formula & symmetry & functional & remark & maximum zone-center phonon frequency (no LO-TO splitting) [cm⁻¹] \\
\hline
BiAlW & I4mm & DFT (PBE) & without LO-TO splitting & 293 \\
CdCoTe2 & R3m & MACE-MPA-0 (machine-learned potential) & not the ground state; without LO-TO splitting & 176 \\
Al2NiNb & I-4m2 & DFT (PBE) & without LO-TO splitting & 361 \\
YSc2InN4 & I4/mmm & PET-OMAD-S (machine-learned potential) & without LO-TO splitting & 546 \\